Simulation summary

- Cu2Al2Te3Se in C2: r2SCAN+rVV10 phonon free energy at 50 K 30 meV/atom, phonon free energy at 100 K 25 meV/atom, phonon free energy at 200 K 3 meV/atom, phonon free energy at 298 K -29 meV/atom, phonon free energy at 600 K -171 meV/atom, phonon free energy at 1000 K -419 meV/atom
- MnMoF5 in C2/c: r2SCAN+U and HSE06 wavenumber of the highest-lying longitudinal polar phonon 657 cm-1